How well do first-principles methods describe Zn2In2O5 (P63/mmc)?

Lattice constant c
- calculated, DFT (PBE): 23.16 Å
- calculated, DFT (PBEsol): 22.75 Å
- experiment: 23.15 Å ((1,2)-type)

Lattice constant a
- calculated, DFT (PBEsol): 3.424 Å
- calculated, DFT (PBE): 3.477 Å
- experiment: 3.376 Å ((1,2)-type)